We ran r2SCAN + spin-orbit coupling on AgRhSe2 (R-3m, no. 166) (remark: The undoped crystal's own electrons and holes change the coefficient by 10 μV/K or more up to 10¹⁸ per cm³ at 300 K, up to 10²⁰ at 600 K and up to 10²⁰ at 900 K, and the second set's often at heavier doping and lower temperature too. Those values, of which some even have their sign reversed, hang on the gap, and on giving electrons and holes the same relaxation time. r2SCAN usually makes a gap too narrow. HSE06 gives these bands a gap of 0.70 eV) and found that its undoped Seebeck coefficient at room temperature in the density-of-states scattering model is -584 uV/K, its undoped Seebeck coefficient at 600 K in the density-of-states scattering model is -331 uV/K and its undoped Seebeck coefficient at 900 K in the density-of-states scattering model is -247 uV/K.